First-principles data

r²SCAN gives ordered SnMnS1.5Te0.5 (#6) a mean distance d_avg of the 3 nearest atoms from the Sn site of 2.743 angstrom.
GGA-PBEsol predicts that ordered Ba0.125Sr0.875Sn2 (#6) (remark: doubtful: the cells may differ in a second way, such as a distortion that only some of them made, so their differences needn't come from the stated change) has a mean distance d_avg of the 3 nearest atoms from the Sn site of 3.031 angstrom.